Within ωB97M-V//r²SCAN+rVV10 with a CCSD(T) cluster correction, the etch step (*O)3Si(OH) + HCl(g) + H2O(g) → (*O)3SiCl + H2O(g) + H2O(g) (HCl replacing OH, with H2O as the proton's relay) on OH-covered amorphous SiO2 (4.1 nm⁻²) (starting geometry around one Si atom: Si-O bonds of 1.59, 1.61, 1.64 and 1.65 Å, in a cell of 1.45 nm²) (remark: r2SCAN+rVV10 missed its lab check on barriers; a higher saddle may lie on the way; one patch of a glass that a learned potential made; one site of one small amorphous model; the saddle covers only a later part of the step; the surface is metastable, as it has a lower form) is found to have a reaction barrier with respect to the adsorbed reactant of 1.17 eV, a ΔE_TS (relative to the separated reactants) of 0.25 eV and an overall activation energy with desorption included, taken as the largest climb from any state to a later one of 1.40 eV.

Within r²SCAN+rVV10, the etch step Cl2(g) → Cl (on a further Si and a further Si) + Cl (on a further Si), with the surface's Si-Si parted (the first reaction of Cl2 near the Si-Si back bond of (*Si)SiCl3; once the site has reacted with 2 HCl) on Si(100)-(2×1):H with one H on each dimer atom (1.18 nm² supercell) (remark: this method missed its lab check on barriers; a lower path may exist; another bond may react more easily) is found to have a reaction barrier with respect to the adsorbed reactant of 0.39 eV, a ΔE_TS (relative to the separated reactants) of 0.15 eV, an activation energy of the reverse reaction of 0.81 eV and an overall activation barrier (maximum energy increase from any state to a subsequent one) of 0.39 eV.

Within r²SCAN+rVV10, the reaction Ge-H* + SiH3Me → Ge-SiH2Me* + H2 (SiH3Me = methylsilane) on Ge(100)-(2×1):H with one H per dimer atom (surface cell area 1.28 nm²) (remark: this method missed its lab check on barriers; other bonds change too) is found to have an energy barrier with respect to the adsorbed state of 1.72 eV and a saddle-point energy relative to the isolated reactants of 1.46 eV.

The reaction N-H* + Ru(EtCp)(dmpd) → N-Ru(EtCp)* + Hdmpd (Ru(EtCp)(dmpd) = (2,4-dimethylpentadienyl)(ethylcyclopentadienyl)ruthenium) at a full inhibitor layer of acetylacetone (enol) (bound by Hacac + NH2* → C5H7O2* + NH3; 3.4 per nm²), less one molecule per cell, on a-Si3N4 slab terminated by NH2 (4.3 nm⁻²) and NH (4.3 nm⁻²) (surface cell area 1.16 nm²) was studied in r²SCAN+rVV10 (remark: not checked against measurements; a higher saddle may lie on the way; crowded by its periodic images; from a constrained structure, not a true saddle; its edge-sharing tetrahedra may be unusually reactive; one patch of a glass that a learned potential made; the constraint may raise the top; the slab has a lower form), where its energy barrier with respect to the adsorbed state equals 2.96 eV.

Within HSE06-D3(BJ)//r²SCAN+rVV10, the reaction C2H5* + H2 → C2H6 + H* at a full inhibitor layer of iodoethane (bound by EtI + H* → C2H5* + HI; 4.5 per nm²) on amorphous Al2O3 with 7.2 OH per nm² (1.11 nm² cell) (remark: r2SCAN+rVV10 missed its lab check on layers' densities and losses; one patch of a glass that a learned potential made; the slab has a lower form) is found to have an energy barrier with respect to the adsorbed state of 3.75 eV, a saddle-point energy relative to the isolated reactants of 3.61 eV and an E(separated products) − E(separated reactants) of -1.15 eV.

Within r²SCAN+rVV10, the reaction C2F3O* → CF3* + CO* at a full inhibitor layer of CF3COOH (bound by CF3COOH → C2OF3* + O* + ½ H2; 3.4 per nm²) on clean W(110) surface (surface cell area 1.48 nm²) (remark: this method missed its lab check on layers' densities and losses) is found to have a ΔE‡ of 1.90 eV.

Within HSE06-D3(BJ)//r²SCAN+rVV10, the reaction O-HfI3* + H2O → O-HfI2(OH)* + HI (co-reactant's ligand exchange; following O-H* + HfI4 → O-HfI3* + HI; the grafted Hf is bonded to two O and one OH of the surface) on hydroxylated monoclinic HfO2(-111), with 2.3 terminal OH and 2.3 bridging OH per nm² (1.31 nm² cell) (remark: r2SCAN+rVV10 missed its lab check on barriers; the barrier may be largely the molecule's release from another site) is found to have an activation energy with respect to the adsorbed reactant of 1.44 eV, an energy of the transition state above the separated reactants of -0.23 eV, a barrier for the back reaction out of an intermediate of 0.28 eV and an overall reaction barrier, maximum energy rise from any state to a subsequent state, including product desorption of 2.06 eV.

The reaction CH3* + H* → CH4(g) (recombinative desorption) at an atom of a step's edge and a top atom bonded to it (Si-CH3 and C-H) on otherwise hydrogen-covered (000-1) face of 4H-SiC with bilayer steps (2.62 nm² supercell) was studied in HSE06-D3(BJ)//r²SCAN+rVV10 (remark: r2SCAN+rVV10 missed its lab check on barriers), where its E_act equals 3.42 eV and its reverse activation energy from the adsorbed products equals 0.97 eV.

The reaction SiMe3Cl → C3H8ClSi* + H* (by C-H scission, with the H going to the surface's N; SiMe3Cl = chlorotrimethylsilane) on TiN (100), bare (surface cell area 1.16 nm²) was studied in rev-vdW-DF2//r²SCAN+rVV10 (remark: r2SCAN+rVV10 missed its lab check on barriers; its electronic state is in doubt), where its energy barrier with respect to the adsorbed state equals 1.08 eV and its saddle-point energy relative to the isolated reactants equals 0.51 eV.

The reaction O-H* + GaMe3 → O-GaMe2* + CH4 (first ligand exchange) on hydroxylated wurtzite ZnO(0001) with 5.6 bridging OH/nm² (1.08 nm² supercell) was studied in rev-vdW-DF2//r²SCAN+rVV10 (remark: r2SCAN+rVV10 missed its lab check on barriers; a more strongly bound state lies off this path; the polar slab has an unscreened field), where its activation energy with respect to the adsorbed reactant equals 0.93 eV.

Within rev-vdW-DF2 on r²SCAN+rVV10 geometries, the reaction P=O + NH3 → P(NH2)-OH of one molecule with one P=O bond in borophosphosilicate glass with three B and two P to 14 Si (modelled as Si28B6P4O75) (at the bond with the lowest transition state found) (remark: barely checked against measurements; the glass is a bond-switching model; probably about 0.2 eV too low, to judge by coupled cluster on molecules) is found to have an E_TS − E(lowest state of the molecule beside the bond) of 1.33 eV.

Within RPBE//r²SCAN+rVV10, the reaction SiH4(g) → SiH3* + H* (dissociative adsorption) at the two atoms of one dimer (bare Si and bare Si) on clean Si(001)-2×1, with one Ge atom in the nearest like top site that isn't bonded to the site (2.36 nm² cell) (remark: r2SCAN+rVV10 missed its lab check on barriers) is found to have an activation energy with respect to the adsorbed reactant of 0.17 eV, an energy of the transition state above the separated reactants of 0.32 eV, an activation energy of the reverse reaction of 1.99 eV and an effective energy barrier (largest climb from any state to any later state on the path) of 0.32 eV.

Within r²SCAN+rVV10, the reaction PhSH → S* + C6H5* + H* (in which further bonds part too; PhSH = benzenethiol) on clean Mo(110) surface (surface cell area 1.12 nm²) (remark: this method missed its lab check on barriers) is found to have an energy barrier with respect to the adsorbed state of 0.54 eV and a saddle-point energy relative to the isolated reactants of -3.26 eV.

The reaction Sb (second layer) + Si (top layer) → Sb (top layer) + Si (second layer) (direct exchange between the top two layers; the two bonded atoms swap places directly, with no adatom or vacancy to help) on clean Si(001) 2×1 (2.36 nm² supercell) was studied in rev-vdW-DF2//r²SCAN+rVV10 (remark: not checked against measurements; a bare dimer is flat rather than buckled in some state; its electronic state is in doubt), where its E_act equals 0.71 eV and its activation energy of the reverse reaction equals 1.80 eV.

The reaction Al-N + NH3 → Al-NH2 + H-N of one molecule with one Al-N bond in amorphous AlN network (site: one bond selected for low TS energy, length: 1.86 Å, attacked Al neighbours: 4 N, leaving N neighbours: 4 Al, angles to the bond at N: 86°, 107°, 162°) was studied in rev-vdW-DF2 on r²SCAN+rVV10 geometries (remark: barely checked against measurements; a learned potential made the glass; other bonds change too; probably about 0.2 eV too low, to judge by coupled cluster on molecules; the search is unsure in glasses with a metal; includes the molecule's move from another atom, where it may react more easily; next to no barrier is left with zero-point energy; the attacked bond doesn't fully break), where its E_TS − E(lowest state of the molecule beside the bond) equals 0.11 eV.

The reaction Mo(cht)(CO)3 → C10H7MoO3* + H* (by C-H scission; Mo(cht)(CO)3 = tricarbonyl(cycloheptatriene)molybdenum) on bare Ru(0001) (1.01 nm² cell) was studied in r²SCAN+rVV10 (remark: this method missed its lab check on barriers; the adsorbed molecule has a nearly broken bond), where its energy barrier with respect to the adsorbed state equals 1.01 eV.

Within optB88-vdW//r²SCAN+rVV10, the reaction Ru(EtCp)2 → Ru(EtCp)* + EtCp* (Ru(EtCp)2 = bis(ethylcyclopentadienyl)ruthenium) on amorphous InGaZnO4 with 6.9×10¹⁴ OH/cm² (surface cell area 1.16 nm²) (remark: r2SCAN+rVV10 missed its lab check on barriers; crowded by its periodic images; one patch of a glass that a learned potential made; the saddle covers only part of the step; the slab has a lower form) is found to have an energy barrier with respect to the adsorbed state of 2.22 eV and a saddle-point energy relative to the isolated reactants of 0.80 eV.

Within r²SCAN on r²SCAN+rVV10 geometries, the reaction Mg-O + H2O → Mg-OH + H-O of one molecule with one Mg-O bond in amorphous MgSiO3 (at one 1.91 Å bond picked for a low transition state, with the attacked Mg bonded to 5 O, and the leaving O to 1 Si and 2 Mg at angles of 88° and 170° to the bond) (remark: barely checked against measurements; a learned potential made the glass; other bonds change too; probably about 0.2 eV too low, to judge by coupled cluster on molecules; the search is unsure in glasses with a metal; includes the molecule's move from another atom, where it may react more easily; the attacked bond doesn't fully break) is found to have an E_TS − E(lowest state of the molecule beside the bond) of 0.60 eV.